Calculated properties

The point defect Ba(Fr) in Fr2HCl (space group R-3m) (substituted fraction x = 1/14) was studied in HSE, where its calculated widest gap near the Fermi level equals 3.156 eV and its largest spin moment on one atom equals 0.014 μB.

Within GGA-PBEsol, the (110) surface of MnCu3Al4 (space group P4/mmm) (4.1 Å film) is found to have a density of states within about 0.2 eV of the Fermi level of 0.427 states/eV per atom and a largest spin moment on one atom of 3.045 μB.

AlIn2N2P (space group Imm2) was studied in r²SCAN, where its lattice constant a equals 3.642 Å, its lattice constant b equals 10.51 Å, its lattice constant c equals 5.215 Å, its density equals 5.249 g/cm³, its mean distance to the nearest neighbour equals 2.060 Å and its mean distance from P to its 4 nearest neighbours equals 2.425 Å.

Within PBEsol+DMFT, the point defect P(S) (next to 1 Cu and 3 Ti) in Cu2CoTi3S8 (space group R-3m) (substituted fraction x = 1/16) is found to have a largest lasting moment of a d shell in the paramagnet of 0.486 μB and a largest instantaneous moment of a d shell of 1.465 μB.

Within EAM (force field), a Co2PtNiCu4(11-20) slab (space group P3m1) (5.1 Å thin film) is found to have a surface energy of 2.06 J/m2.

Within r²SCAN, an AgCu2PSe4(100) slab (space group I-42m) (5.7 Å thin film) is found to have a mean distance to the nearest neighbour of 2.281 Å, a distance between the film's outermost nuclei of 5.624 Å and a shortest distance between two atoms of 2.166 Å.

Within r²SCAN, a BaRu2O6(100) slab (space group Pbam) (12.0 Å thin film) is found to have a density of states within about 0.2 eV of the Fermi level of 0.554 states/eV per atom.

Within LDA, the point defect Ta(In) in Bi2Te3-type In2Te3 (substituted fraction x = 1/14) is found to have a density of states within about 0.4 eV of the Fermi level of 0.325 states/eV per atom.

Within GGA-PBEsol, the point defect Sn(Nb) (site 2 of 2) in Ti2WNb2C5 (space group R3m) (substituted fraction x = 1/8) is found to have a substitution energy of 5.81 eV.

The neutral point defect V(Fe) in Sc2Fe3Ir (space group R-3m) (24-atom supercell, elemental reference states) was studied in GGA-PBEsol, where its formation energy equals 2.21 eV.

The point defect Si(P) (next to 2 Al and 2 B) in Al3BP3As (space group Pmm2) (substituted fraction x = 1/12) was studied in HSE, where its substitution energy equals 1.85 eV.

NaO2Br (space group P21/c) was studied in HSE, where its calculated widest gap near the Fermi level equals 3.764 eV and its calculated gap between filled and empty levels equals 3.764 eV.

an Al4GaP3As2(010) slab (space group Cm) (3.9 Å thin film) was studied in GGA-PBEsol, where its calculated band gap equals 2.01 eV.

ordered ZrSe0.5S0.5 (space group Imma) was studied in r²SCAN, where its density of states within about 0.4 eV of the Fermi level equals 0.586 states/eV per atom.

Within N12, Fe3Co3Pt2 (space group Fmmm) is found to have a density of states within about 0.4 eV of the Fermi level of 1.126 states/eV per atom, a spin polarisation near the Fermi level of -33.45 % and a largest spin moment on one atom of 2.612 μB.

Within r²SCAN, the (001) surface of Fe4Pt2Pd3 (space group C2/m) (15.3 Å film) is found to have a net magnetic moment of 1.63 μB/atom.

Within HSE, Gd substituting for Ca in Ca2SnO4 (space group Pbam) (1 in 8) (remark: doubtful: it includes the strain energy of another functional's geometry) is found to have a substitution energy of 0.51 eV.

Within LDA, a WPt3Cu2(101) slab (space group P4/mmm) (8.0 Å thin film) is found to have a work function of 5.31 eV.

Within HSE, the neutral point defect V(Sr) in Ba2Sr6Au (space group Fm-3m) (36-site supercell) is found to have a density of states within about 0.4 eV of the Fermi level of 0.967 states/eV per atom.

V substituting for Zr in Sr2ZrAlO6 (space group Fm-3m) (1 in 4) was studied in HSE12s, where its density of states within about 0.4 eV of the Fermi level equals 0.338 states/eV per atom.

Ca5ZnO6 (space group C2/m) was studied in GGA-PBEsol, where its hole mass (harmonic mean over directions) equals 1.103 m_e, its shear modulus (Hill average) equals 67.21 GPa, its Young's modulus (Hill average) equals 170.3 GPa, its Poisson's ratio (Hill average) equals 0.267 and its longitudinal speed of sound in a polycrystal equals 7.377 km/s.

The (100) surface of Ba3SiCl2 (space group Immm) (9.4 Å film) was studied in r²SCAN, where its calculated smallest direct gap equals 0.206 eV.

The point defect Be(Ga) in Cr2GaC MAX phase (substituted fraction x = 1/8) was studied in r²SCAN, where its lattice constant a equals 2.833 Å, its lattice constant c equals 12.36 Å and its change in volume per atom equals -1.268 %.

Within GGA-PBEsol, LaNiGeN (space group P4/nmm) is found to have a bulk modulus of 139 GPa.